{"compound": "Mo2CrMn3", "space_group": "R-3m", "system": "substitutional vanadium on the Cr site, 1/4 substitution", "method": "optPBE-vdW", "electronic density of states near the Fermi level (within about 0.4 eV) [states/eV per atom]": 1.370}
{"compound": "MgSc2Hf (10-10)", "space_group": "R-3m", "system": "d_slab = 3.7 Å", "method": "HSE12", "remark": "doubtful: a label or description may not fit the structure that was computed", "workfunction [eV]": 3.51}
{"compound": "NbRh5Si", "space_group": "P4/mmm", "system": "neutral Rh antisite on the Nb site, simulation box of 28 atoms", "method": "HSEsol", "electronic density of states near the Fermi level (within about 0.4 eV) [states/eV per atom]": 0.618}
{"compound": "Ga6P2AsSb3", "space_group": "P1", "system": "neutral P vacancy defect (site 2 of 2), 24-atom host supercell, chemical potentials taken from the elemental phases", "method": "PET-MAD-S 1.6+D3(BJ) (machine-learned potential)", "defect formation energy [eV]": 3.25}
{"compound": "LiOH", "space_group": "P4/nmm", "system": "neutral O interstitial, 48-atom cell", "method": "PBEsol+D3(BJ)", "calculated maximum gap around the Fermi energy [eV]": 3.682, "calculated occupied-unoccupied gap [eV]": 3.682}
{"compound": "Fe5Sn (010)", "space_group": "C2/m", "system": "d_slab = 8.2 Å", "method": "DFT-PBEsol", "surface energy σ [J/m²]": 2.12}
{"compound": "VSn2", "space_group": "P6_222", "method": "DFT (r2SCAN)", "bulk modulus K [GPa]": 101}
{"compound": "AgCr4AlS8", "space_group": "F-43m", "system": "neutral interstitial Ag, simulation box of 28 atoms", "method": "hybrid DFT (HSE06)", "remark": "not the ground state; doubtful: the moment doesn't fit the electron count, so bands are partly filled on this k-mesh", "calculated maximum gap around the Fermi energy [eV]": 1.040, "calculated occupied-unoccupied gap [eV]": 0.000, "net spin magnetization integrated over the cell [μ_B]": 24.75, "maximum local spin moment [μ_B]": 3.248}
{"compound": "In2Al3N5", "space_group": "R3m", "system": "neutral Al vacancy (site 2 of 3), 40-atom cell, from the pure elements", "method": "r²SCAN+D3(BJ)-ATM", "defect formation energy [eV]": 9.23}
{"compound": "YSc4", "space_group": "C2/m", "method": "DFT (r2SCAN)", "electronic density of states near the Fermi level (within about 0.4 eV) [states/eV per atom]": 1.765}
{"compound": "C49 TiSi2", "space_group": "Cmcm", "system": "neutral Ti vacancy defect, in the titanium-rich limit, using a cell of 30 atoms", "method": "DFT (LDA)", "remark": "doubtful: it includes the strain energy of another functional's geometry", "defect formation energy [eV]": 3.24}
{"compound": "GaO (110)", "space_group": "Imm2", "system": "d_slab = 11.5 Å", "method": "r²SCAN+rVV10", "workfunction [eV]": 5.24}
{"compound": "SnGe7Te4", "space_group": "Cm", "method": "HSE12s+SOC", "remark": "doubtful: it includes the strain energy of another functional's geometry", "mixing enthalpy with respect to Cmcm Sn2Te and Cmcm Ge2Te [meV per atom]": 25.70}
{"compound": "monoclinic WO3", "space_group": "P2_1/c", "system": "substitutional Sc on the W site (site 1 of 2), 1/8 substitution", "method": "AM05", "remark": "doubtful: it includes the strain energy of another functional's geometry", "substitution energy E_sub [eV]": 3.44}
{"compound": "OsO2BrCl", "space_group": "Fmm2", "method": "rev-vdW-DF2", "remark": "doubtful: it relaxed to a cell whose proportions differ from the given one's by over 8%", "electronic density of states near the Fermi level (within about 0.4 eV) [states/eV per atom]": 0.680, "mixing enthalpy with respect to I4/mmm OsO2Cl2 and I4/mmm OsO2Br2 [meV per atom]": 0.060}
{"compound": "1T-PtS2", "method": "rVV10", "elastic tensor component C44 [GPa]": 27.57, "Poisson's ratio (Hill)": 0.225}
{"compound": "RuIrCuAl (110)", "space_group": "P4mm", "system": "d_slab = 6.1 Å", "method": "hybrid DFT (HSE06)", "calculated band-gap energy [eV]": 0.00}
{"compound": "tetragonal SnO", "system": "two-dimensional crystal, N = 2 layers", "method": "DFT (LDA)", "electron affinity [eV]": 3.95, "experiment": "SnO (P4/nmm): electron affinity = 3.8 eV (printed film about 4 nm thick, UPS)"}
{"compound": "MoCu2Ru2Ni3", "space_group": "Pmm2", "method": "r²SCAN+rVV10", "electronic density of states near the Fermi level (within about 0.4 eV) [states/eV per atom]": 1.051, "mixing enthalpy with respect to Pmm2 MoRu4Ni3 and Pmm2 MoCu4Ni3 [meV per atom]": 38.83}
{"compound": "MnP-type PdSi", "space_group": "Pnma", "system": "Ti substituting for Pd, 1 in 16", "method": "DFT-PBEsol", "substitution energy E_sub [eV]": 0.59}
{"compound": "Pt2CuS4", "space_group": "P-1", "system": "substitutional I on the S site (next to 2 Cu and 2 Pt), 1/24 substitution", "method": "hybrid DFT (HSE06)", "calculated maximum gap around the Fermi energy [eV]": 0.875, "calculated occupied-unoccupied gap [eV]": 0.000}
{"compound": "Sn2Se3 (0001)", "space_group": "R-3c", "system": "d_slab = 9.7 Å", "method": "DFT (r2SCAN)", "calculated band-gap energy [eV]": 0.00}
{"compound": "In4AlN5", "space_group": "Cm", "system": "neutral N vacancy (site 5 of 5), 30-atom cell, from the pure elements", "method": "PET-OMAD-S (machine-learned potential)", "defect formation energy [eV]": 1.66}
{"compound": "RhInBi", "space_group": "F-43m", "method": "DFT-PBEsol", "bulk modulus K [GPa]": 101}
{"compound": "Ga5PAs2Sb2 (010)", "space_group": "Cm", "system": "d_slab = 8.2 Å", "method": "BEEF-vdW", "ionization potential (IP) [eV]": 5.08}
{"compound": "Pd7SnSb2", "space_group": "Fmmm", "system": "substitutional Ge on the Sb site, 1/6 substitution", "method": "DFT-PBEsol", "electronic density of states near the Fermi level (within about 0.4 eV) [states/eV per atom]": 0.326}
{"compound": "Ba3In3Ga2", "space_group": "P6_3/mmc", "system": "neutral Ba vacancy defect (18-fold site), 32-atom host supercell, chemical potentials taken from the elemental phases", "method": "DFT (r2SCAN)", "defect formation energy [eV]": 1.88}
{"compound": "CaBi2HfO6", "space_group": "R3", "system": "substitutional Sb on the Bi site (site 2 of 2), 1/6 substitution", "method": "hybrid DFT (HSE06)", "substitution energy E_sub [eV]": -0.10}
{"compound": "TaMo7", "space_group": "P4/mmm", "system": "neutral Mo vacancy (site 1 of 4), 32-atom cell, Ta-rich", "method": "BEEF-vdW", "remark": "doubtful: it includes the strain energy of another functional's geometry", "defect formation energy [eV]": 3.70}
{"compound": "RbAg3Br6", "space_group": "P1", "method": "PET-MAD-S 1.6 (machine-learned potential)", "G_VRH [GPa]": 5.62, "E_Hill [GPa]": 15.26, "Poisson's ratio (Hill)": 0.358}
{"compound": "Hf5Ti2C7", "space_group": "P-1", "system": "substitutional Ta on the Hf site (site 3 of 3), 1/10 substitution", "method": "MS-PBEl", "remark": "doubtful: it includes the strain energy of another functional's geometry", "substitution energy E_sub [eV]": 0.38}
{"compound": "RbTiSe2", "system": "thin (001)-oriented layer, approximately 8 Å thick, indexed in the ordered unit cell, with Te on the outermost Se sites", "method": "DFT (LDA)", "net spin moment [μB/atom]": 0.25}